Calculations on Fe2MnNi [Fm-3m] (on the lattice of Fe2MnPt) with PBEsol yield a DOS within ~0.2 eV of EF of 1.385 states/eV per atom, an avg. Fermi velocity vF of 1.550 10⁵ m/s, a spin polarization P close to the Fermi level of -17.91 % and a highest spin magnetic moment among all atomic sites of 2.741 μB.
With GAM, we obtain for cubic Sc4 Si1 Te3 [Pm-3m, No. 221] a DOS within ~0.2 eV of EF of 0.481 states/eV per atom, a G_VRH of 31.74 GPa, a polycrystalline Young's modulus (Hill) of 80.92 GPa, a C11 of 141.5 GPa, a C12 of 18.98 GPa and a C44 of 19.77 GPa.